DFT results

| Crystal | Symmetry | Theory | Result |
|---|---|---|---|
| MnScCl6 | C2 | r2SCAN+U+rVV10 | energy above the convex hull 19 meV atom⁻¹; mass per unit volume 2.66 g cm⁻³ |
| Sr6GaN2 | C2/m | r2SCAN+rVV10 | computed band gap 0.00 eV |
| Al4SnSe7 | Pc | r2SCAN+rVV10 | C11 77.8 GPa; C12 18.8 GPa; C13 12.5 GPa; C22 61.0 GPa; C23 14.7 GPa; C33 65.5 GPa |
| Ca2Pd6SiB | R-3m | DFT-r2SCAN | ε″ (interband, 3 eV) 8.8; ε″ (interband, 5 eV) 4.9 |